DFT results

PET-OMat-S (machine-learned potential) gives zinc-blende SiC ((001) plane strained biaxially by +3%) a lowest zone-centre optic mode frequency (negative when imaginary) of 735.0 cm-1.

LDA predicts that rhombohedral Sn2NCl (space group R-3m) has a lowest zone-centre optic mode frequency (negative when imaginary) of 73.70 cm-1.

PBE gives orthorhombic TiO2 (space group Pbcn) (keeping the SnO2 lattice) a lowest zone-centre optic mode frequency (negative when imaginary) of -203.7 cm-1, an average high-frequency dielectric constant of 7.070 and a n∞ (orientational average) of 2.659. Measurements on unstrained TiO2 (phase not stated) find a refractive index of 2.6 (at 1060 nm, 298 K). Measurements on unstrained TiO2 (rutile, P42/mnm) find an electronic permittivity of 7.37 (weighted mean over directions).

rVV10 predicts that tetragonal GeZnO2 (space group P4mm) has a lowest zone-centre optic mode frequency (negative when imaginary) of -36.62 cm-1.

PET-OMat-S (machine-learned potential) gives rhombohedral TlAgSe2 (space group R3m) a lowest zone-centre optic mode frequency (negative when imaginary) of 25.47 cm-1.

PET-OMAD-S (machine-learned potential) predicts that antifluorite K2O (space group Fm-3m) has a lowest zone-centre optic mode frequency (negative when imaginary) of 153.3 cm-1.

r2SCAN predicts that δ-SnAu (uniaxially strained by +1% along [11-20]) has a lowest zone-centre optic mode frequency (negative when imaginary) of 48.51 cm-1.

PBE gives trigonal MgGeN2 (space group P3m1) (shear strain of +2.25% between the [1-100] and [0001] directions) a lowest zone-centre optic mode frequency (negative when imaginary) of 157.0 cm-1.

PET-OMat-S (machine-learned potential) predicts that trigonal Ga2PAs (space group P3m1) has a lowest zone-centre optic mode frequency (negative when imaginary) of 60.49 cm-1.

SevenNet-0 (machine-learned potential) predicts that orthorhombic Pb3FeS4 (space group Cmmm) has a lowest zone-centre optic mode frequency (negative when imaginary) of -98.34 cm-1.

PET-OMAD-S (machine-learned potential) predicts that tetragonal PbAg2PAs (space group P4mm) has a lowest zone-centre optic mode frequency (negative when imaginary) of 41.31 cm-1.

r2SCAN gives MnP-type NiSi (uniaxially strained by -1.2% along [001]) a lowest zone-centre optic mode frequency (negative when imaginary) of 159.4 cm-1.

PBE gives kalininite (Cr2ZnS4) (uniaxially strained by -1% along [001]) a lowest zone-centre optic mode frequency (negative when imaginary) of 122.2 cm-1.

MACE-MPA-0 (machine-learned potential) predicts that α-GaLiO2 has a lowest zone-centre optic mode frequency (negative when imaginary) of 213.7 cm-1.

PBEsol gives orthorhombic Ti2HfPb3O9 (space group Cmmm) a lowest zone-centre optic mode frequency (negative when imaginary) of -177.0 cm-1.

PBE gives Li2PbSn (space group P4/mmm) (+3% uniaxial strain along [110]) a lowest zone-centre optic mode frequency (negative when imaginary) of 12.79 cm-1.